Task: estimate the PBEsol+DMFT result for InGeCrF₆ (P3) (-0.75% [112̄0] uniaxial strain).
Answer: largest lasting moment of a d shell in the paramagnet 2.958 μB and largest instantaneous moment of a d shell 3.040 μB